First-principles data

| Compound | Case | Functional | Remark | Shortest adsorbate–surface Si–W distance [Å] |
|---|---|---|---|---|
| SiH4 on the bare tungsten (110) surface | coverage 0.88 per nm², intact | RPBE | partly dissociated, with a bond stretched by over 18%; at best metastable, as a reacted form is lower in r2SCAN+rVV10 | 2.53 |